First-principles data

formula  case  method  workfunction [eV]
L10 TiAl(1 1 0) surface  4.0 Å thin film  GGA-PBE  3.91
E-phase TiNiSi(1 0 0) surface  12.3 Å thin film  GGA-PBEsol  4.55